DFT results

Compound  Space group  Case  Theory  Remark  Result
orthorhombic Ge1 Ru5 Sc6  #71  (001) facet, 20.2 Å thick layer  optPBE-vdW  -  density of states N(E) averaged over approximately EF ± 0.2 eV 0.645 states/eV per atom
tetragonal Fe1 Mn2 Ni1  #119  (100) facet, 7.0 Å thick layer  GGA-PBEsol  doubtful  density of states N(E) averaged over approximately EF ± 0.2 eV 1.348 states/eV per atom; spin polarization near the Fermi level -16.09 %; maximum local spin moment 3.199 μ_B
orthorhombic Mo2 V1  #63  (010) facet, 6.5 Å thick layer  r²SCAN  doubtful: the k-mesh, or the interpolation on it, may be too coarse  density of states N(E) averaged over approximately EF ± 0.2 eV 1.073 states/eV per atom
ScHf4Zn5  P4/mmm  (101) surface, 9.6 Å film  r²SCAN+SOC  -  density of states N(E) averaged over approximately EF ± 0.2 eV 0.830 states/eV per atom
tetragonal Ag1 Al5 Ni4  #123  (110) facet, 8.1 Å thick layer  BEEF-vdW  -  density of states N(E) averaged over approximately EF ± 0.2 eV 0.457 states/eV per atom
orthorhombic Mo1 Pd2  #63  (100) facet, 16.4 Å thick layer  HSE  -  density of states N(E) averaged over approximately EF ± 0.2 eV 0.517 states/eV per atom
tetragonal Al3 Co2 Ru1  #123  (110) facet, 8.2 Å thick layer  HSE  doubtful: the cells may be in different spin or electronic states, so their differences needn't come from the stated change  density of states N(E) averaged over approximately EF ± 0.2 eV 0.347 states/eV per atom
trigonal Br6 Cs2 Ta1  #164  (0001) facet, 18.8 Å thick layer  HSE  -  density of states N(E) averaged over approximately EF ± 0.2 eV 0.898 states/eV per atom
Ag1 Au1 Pd1  -  thin (100)-oriented layer, thickness ≈ 9 Å, indices referred to the ordered cell, Cd substituted for the outermost Ag  GGA-PBEsol  -  density of states N(E) averaged over approximately EF ± 0.2 eV 0.401 states/eV per atom
tetragonal Ir1 W1  #123  -  WC  -  density of states N(E) averaged over approximately EF ± 0.2 eV 0.439 states/eV per atom; average vF 7.919 10⁵ m/s
tetragonal Ag2 Ba1 Ga1 Sn1  #129  (100) facet, 4.7 Å thick layer  r²SCAN  -  density of states N(E) averaged over approximately EF ± 0.2 eV 0.510 states/eV per atom
Heusler NbCo2Al  -  (110) facet, 6.3 Å thick layer  SOGGA  -  density of states N(E) averaged over approximately EF ± 0.2 eV 0.845 states/eV per atom; spin polarization near the Fermi level -3.00 %; maximum local spin moment 0.297 μ_B